DFT results

r2SCAN predicts that Ga4SnSb3(101) surface (#121) has a specific surface energy of 0.66 J/m².
r2SCAN predicts that the (111) surface of V2Ru4ZnSn (P4/mmm) has a specific surface energy of 2.48 J/m².
r2SCAN predicts that Ba3PbO(20-21) surface (#194) has a specific surface energy of 0.56 J/m².
r2SCAN predicts that Ta6Mo2FeBe3(11-21) surface (#164) has a specific surface energy of 2.73 J/m².
r2SCAN gives RhSn(10-10) surface (#189) a specific surface energy of 1.44 J/m².
r²SCAN+rVV10 gives the (310) surface of ZnIr2Se4 (Fd-3m) (remark: may be polar) a specific surface energy of 1.16 J/m².
r²SCAN+rVV10 predicts that ZnAlNOF6(101) surface (#62) has a specific surface energy of 0.60 J/m².
r²SCAN+rVV10 gives NaLa2BiTeSe(01-12) surface (#164) a specific surface energy of 0.68 J/m².
r2SCAN predicts that Ti2GaB2(11-20) surface (#187) has a specific surface energy of 2.50 J/m².
r2SCAN predicts that GdAlO3 perovskite(120) surface (#62) has a specific surface energy of 1.73 J/m².
r²SCAN+rVV10 gives the (10-14) surface of Lu2AsTe (R-3m) a specific surface energy of 0.82 J/m².
r2SCAN predicts that SrAl2As2(10-10) surface (#194) has a specific surface energy of 0.71 J/m².
r2SCAN gives BePdSe2(101) surface (#115) (remark: may be polar) a specific surface energy of 0.73 J/m².
r2SCAN predicts that Ca2TlIn(321) surface (#225) has a specific surface energy of 0.71 J/m².
r2SCAN predicts that the (210) surface of Ti2VW (F-43m) has a specific surface energy of 2.34 J/m².
r2SCAN gives the (01-12) surface of Rh8Zn3Si5 (R3) a specific surface energy of 1.58 J/m².